Calculated properties

r2SCAN+rVV10 predicts that the reaction Ca-O + H2 → Ca-H + H-O of one molecule with one Ca-O bond in amorphous-phase CaMgSi2O6 (at one 2.47 Å bond picked as typical, with the attacked Ca bonded to 5 O, and the leaving O to 1 Si, 2 Mg and 1 Ca at angles of 92°, 97° and 117° to the bond, in the product) (remark: a learned potential made the glass; other bonds change too) has a Bader charge of the attacked Ca of 1.64 e, a Bader charge of the leaving O of -1.54 e, a Bader charge of the molecule's attacking H of -0.69 e and a Bader charge of the transferred H of 0.66 e.